HSE06 run on Bi2Se3 (space group P-1) finished: theoretical maximum gap around the Fermi energy = 1.523 eV, theoretical energy gap between occupied and unoccupied states = 1.523 eV; vs expt.: Bi2Se3 (tetradymite, R-3m): band gap 0.27 eV (298 K)
MS-PBEl run on Fr2PtH2 (space group I4/mmm), (100) surface, 8.8 Å film finished: theoretical lowest direct band-gap energy E_dir = 0.836 eV
HSE06 run on CaInF6(001) surface (space group Fm-3m), 8.6 Å thick film finished: work function φ = 11.21 eV
r²SCAN run on Sr2RhAuN (space group P4/mmm), O atom occupying a N lattice site, 1 in every 6 substituted finished: cell length a = 5.347 Å, c lattice constant = 3.818 Å, mean dopant–neighbour distance over the 2 closest atoms = 2.035 Å, per-atom volume change ΔV/V_0 = -0.261 %
SOGGA run on LaYbSe3 (space group Cmcm) finished: incompressibility = 71 GPa
PET-OMat-S (machine-learned potential) run on ScAu3 (space group Pmmn) finished: Hill shear modulus = 38.02 GPa, modulus of elasticity (Hill average) = 103.1 GPa, polycrystalline Poisson's ratio ν (Hill average) = 0.355, longitudinal sound velocity v_l (polycrystalline) = 3.431 km s⁻¹, polycrystalline shear wave velocity = 1.625 km s⁻¹, Debye temperature from elastic constants = 206.5 K
r²SCAN run on MgZnGeSi2O8 (space group Cm) finished: E_form = -2.47 eV per atom
r²SCAN run on MgV4S8 (space group F-43m), (001) surface, 9.7 Å film finished: CBM depth below vacuum = 5.49 eV
r2SCAN-L run on thortveitite-type calcium pyroarsenate(110) surface, 16.6 Å thick film (remark: doubtful: it includes the strain energy of another functional's geometry) finished: E_surf = 0.58 J/m²
r²SCAN run on Sc2Pt3Sn (space group P-3m1), (10-10) surface, 8.0 Å film finished: E_surf = 1.22 J/m²
r²SCAN run on CuSn2As3(010) surface (space group Cc), 12.4 Å thick film finished: work function φ = 4.57 eV
r²SCAN run on Y2Ir5P2 (space group P4/mmm), neutral Ir vacancy (12-fold site), 36-atom cell, from the pure elements finished: formation enthalpy = 1.76 eV
OFR2 run on SrNi2Ga2 (space group P4/nmm), (100) surface, 4.2 Å film (remark: doubtful) finished: electronic DOS in a window of about ±0.2 eV centered on the Fermi energy = 0.471 states/eV per atom
r²SCAN run on Pt3Sn4 (space group R-3m), Pb substituting for Sn (7-fold site), 25% Pb finished: cell length a = 4.316 Å, c lattice constant = 28.54 Å, mean dopant–neighbour distance over the 7 closest atoms = 2.945 Å, per-atom volume change ΔV/V_0 = 3.151 %
PBE0 run on digallium tritelluride (space group I4_1md), As atom occupying a Te lattice site (2-fold site), 1 in every 18 substituted finished: theoretical maximum gap around the Fermi energy = 1.477 eV, theoretical energy gap between occupied and unoccupied states = 1.477 eV, net spin magnetic moment per cell = 1 Bohr magnetons, maximum local spin moment = 0.456 Bohr magnetons; vs expt.: undoped Ga2Te3 (defect zincblende, F-43m): band gap 1.35 eV
r²SCAN run on VCr2(001) surface (space group I4/mmm), 17.2 Å thick film (remark: doubtful) finished: work function φ = 3.70 eV
r2SCAN+rVV10 run on orthorhombic copper germanate, Li atom occupying a Ge lattice site, 1 in every 6 substituted (remark: not the ground state; doubtful: two programs disagree under rVV10) finished: net spin magnetic moment per cell = 5.011 Bohr magnetons, maximum local spin moment = 0.755 Bohr magnetons
PBEsol run on Rb2SrSn2Se4 (space group C2/m) finished: lowest zone-center optical phonon frequency (negative if imaginary) = 30.76 cm-1
r2SCAN+D3(BJ) run on ZrIBr2 (space group Cmcm), neutral He interstitial, supercell of 32 atoms (remark: doubtful: the cells may differ in a second way, such as a distortion that only some of them made, so their differences needn't come from the stated change) finished: electronic DOS in a window of about ±0.4 eV centered on the Fermi energy = 0.505 states/eV per atom
HSE06 run on Ga5PAs2Sb2 (space group Cm), (010) surface, 6.1 Å film finished: CBM depth below vacuum = 4.57 eV
PBEsol run on Sr2PbB3P3O15 (space group C2) finished: mixing enthalpy with respect to P3221 PbBPO5 and P3221 SrBPO5 = 0.087 meV/atom
r²SCAN run on V3Ni2 (space group I4/mmm) finished: E_form = -0.15 eV per atom
r²SCAN run on Ba2Ca2SbBiS (space group I4mm), (100) surface, 10.4 Å film finished: CBM depth below vacuum = 1.70 eV
PBEsol run on Hf3Ru2Ir(101) surface (space group P4/mmm), 9.2 Å thick film finished: E_surf = 2.70 J/m²